Simulation summary

At the PBEsol ΔSCF on r²SCAN+rVV10 geometries level, a surface Zn atom (bonded to 3 O, and to C of the adsorbate; 0.3 Å above the adsorbate-free surface's top heavy atom; one of 2 alike) beside the adsorbed product of the step AlMe2* → AlMe* + Me* (earlier: AlMe3 monomer dissociates at its bond to Me) on pristine (10-10)-oriented slab of wurtzite-phase ZnO (coverage 0.75 per nm²) (remark: its lab check passed, but had no case like this; its calibration, in a metal, may not carry over; the product may have lower forms) shows a core-level Zn 2p3/2 binding energy (from the vacuum level of the adsorbate-free surface, calibrated to one measured line) of 1026.09 eV.